DFT results

* SiOCH model surface of methylated a-SiO2 (2.8 Si-CH3/nm², 1.4 OH/nm²), reaction O-H* + Mo(C6H6)2 → O-Mo(C6H6)(C6H6·H)*, 1.45 nm² slab cell, gas phase at 10 Pa: transition-state theory on optB88-vdW//r²SCAN+rVV10 (remark: r2SCAN+rVV10 missed its lab check on sticking probabilities; a lower path may exist; one patch of a glass that a learned potential made; the slab may have a lower form) Arrhenius activation energy of the reaction from the adsorbed state (250 °C) 1.23 eV, log10 of the rate constant of the reaction from the adsorbed state in s⁻¹ (250 °C) 0.3, log10 of the reverse rate constant in s⁻¹ (250 °C) 2.8